Simulation summary

1. Ta4Mn3Fe [Pmmm, No. 47]: r²SCAN plasma frequency 4.07 eV, rms Fermi velocity 4.39 ×10⁵ m/s, resistivity times mean free path 15.2 ×10⁻¹⁶ Ω m², lowest plasma frequency 3.77 eV, highest plasma frequency 4.32 eV, resistivity times mean free path along best axis 11.9 ×10⁻¹⁶ Ω m²
2. Hf3NiCu2Zn3 [P-62m, No. 189]: r²SCAN resistivity times mean free path along worst axis 35.2 ×10⁻¹⁶ Ω m²
3. MnPa2SeS4 [C2/m, No. 12]: r²SCAN mean Bader charge (Mn) 1.27 e, mean Bader charge (Pa) 2.16 e, mean Bader charge (Se) -1.01 e, mean Bader charge (S) -1.15 e
4. MgPd9Sn2 [P4/mmm, No. 123], Mössbauer signal from 119Sn nuclei: r²SCAN isomer shift against CaSnO3 or SnO2 (Sn) 1.68 mm/s, quadrupole splitting (Sn) 0.06 mm/s, field gradient Vzz (Sn) -0.71 ×10²¹ V/m², field gradient's asymmetry (Sn) 0.00
5. C4H12Cu3N20 [P-1, No. 2]: r2SCAN+rVV10 effective density of valence states at 300 K 6.2e+20 per cm³, distance to the next valence band of its spin 0.00 eV
6. MnCoZnGa [I-42m]: r²SCAN nearest neighbours (Co–Zn) 2.51 Å, nearest neighbours (Co–Ga) 2.52 Å, nearest neighbours (Mn–Ga) 2.52 Å
7. CaGaSbO5 [C2/c, No. 15]: r²SCAN electrons per atom (filled shells, Ga 4s) 0.5, band centre from the valence band top (filled shells, Ga 4s) -5.47 eV, electrons per atom (filled shells, Ga 4p) 0.8, band centre from the valence band top (filled shells, Ga 4p) -3.22 eV, electrons per atom (filled shells, Sb 5s) 0.7, band centre from the valence band top (filled shells, Sb 5s) -7.86 eV
8. Ba8PdAu2P [P2/m, No. 10]: r²SCAN density 4.74 g/cm³
9. Ba2NiPt3Sn4 [P-4m2, No. 115]: r²SCAN mean Bader basin volume (Ba) 25.4 Å³, mean Bader basin volume (Ni) 18.0 Å³, mean Bader basin volume (Pt) 27.2 Å³, mean Bader basin volume (Sn) 22.0 Å³
10. Ba2OIF [Cmme]: HSE06 theoretical band gap 4.73 eV
11. Bi2HfF11 [Ibam, No. 72]: r²SCAN field gradient Vzz (Bi) -24.5 ×10²¹ V/m², field gradient's asymmetry (Bi) 0.96, quadrupole coupling size (Bi) 250 MHz, highest NQR line (Bi) 38.4 MHz, field gradient Vzz (Hf) 11.5 ×10²¹ V/m², field gradient's asymmetry (Hf) 0.68
12. Tb6Al3Si [I4/mcm, No. 140]: r²SCAN mean Bader basin volume (Tb) 21.0 Å³, mean Bader basin volume (Al) 32.9 Å³, mean Bader basin volume (Si) 33.6 Å³
13. Cs4GaCl5 [I4, No. 79]: r2SCAN+rVV10 distance to the next valence band 1.25 eV
14. K2ReOCl5 [Pnma, No. 62]: r2SCAN+rVV10 electron density of states mass 7.5 m_e, effective density of conduction states at 300 K 5.1e+20 per cm³, distance to the next conduction band 0.00 eV, hole mass 7.5 m_e, hole density of states mass 8.4 m_e, effective density of valence states at 300 K 6.1e+20 per cm³
15. MnNiP [Pnma, No. 62]: r²SCAN states at the Fermi level 0.42 per eV per atom
16. Nb3Mo3SnGe [R3, No. 146]: r²SCAN formation energy -0.23 eV/atom